Formula  Symmetry  Theory  Computed least direct gap [eV]  Computed band gap with spin-orbit coupling [eV]  Computed least direct gap with spin-orbit coupling [eV]
Cs2KInI4  P2/m  HSE06  3.66  3.44  3.56